DFT results

Formula	Space group	System	Method	Mean surface energy [J/m²]	Filled surface states above valence top [eV]	Mean tensile surface stress averaged over directions [N/m]
CsH3P2O6	P-1	(010) surface, ending in half a plane of H2O2 over Cs (out of CsH) and O and, on the other side, ending in H (out of CsH) over half a plane of H2O2 and O	r2SCAN	0.34	0.30	0.3